hybrid DFT (HSE06) run on Bi₃CuLa₅ (space group P6₃/mcm, hexagonal), Ag replacing Cu (Ag_Cu), 1 in 4 finished: substitutional energy = -0.19 eV
DFT-PBEsol run on α-Pa, substitutional Zr atom (Zr_Pa), 1 in 32 finished: substitutional energy = 0.24 eV
MACE-MPA-0 (machine-learned potential) run on beta-SiZr (space group Cmcm, orthorhombic), In replacing Zr (In_Zr), 1 in 12 finished: substitutional energy = 3.50 eV
DFT-PBEsol run on NiV₃ (space group Pm-3n, cubic), Mo replacing vanadium (Mo_V), 1 in 24 finished: substitutional energy = 0.33 eV